| formula | symmetry | functional | result |
|---|---|---|---|
| tetragonal PdIr4Sc5 | P4/mmm, No. 123 | r2SCAN | shear elastic modulus 73.2 GPa; Young's modulus (Y) 191 GPa; lateral contraction ratio ν 0.30; density ρ 10.8 g/cm³; bulk modulus 163 GPa; Ranganathan–Ostoja-Starzewski anisotropy index 0.15 |
| hexagonal SnCoCeH2 | P63/mmc, No. 194 | r2SCAN | absolute value of the spin moment μ_S at the Ce site (SOC included) 0.78 μ_B; absolute value of the spin moment μ_S at the Co site (SOC included) 0.48 μ_B |